First-principles data

At the r²SCAN+D3(BJ) level, tetragonal Ag2CsSbTe4 in I-42m (remark: doubtful) shows a DOS near E_F (about ±0.2 eV) of 0.043 states/eV per atom.
According to DFT (PBEsol), GaMo2C MAX phase ((0001) in-plane biaxial strain of +0.75%) has a DOS near E_F (about ±0.2 eV) of 0.564 states/eV per atom, an E(ε) − E(0) of 0.701 meV/atom and a direction-averaged in-plane stress σ_ip (positive for tension) of 1.446 GPa.
At the WC level, cubic TiAs (titanium arsenide) in Fm-3m shows a DOS near E_F (about ±0.2 eV) of 0.754 states/eV per atom and a mean Fermi speed of 4.457 10⁵ m/s.
At the DFT (PBEsol) level, TaNi3 in Pmmn shows a DOS near E_F (about ±0.2 eV) of 0.609 states/eV per atom.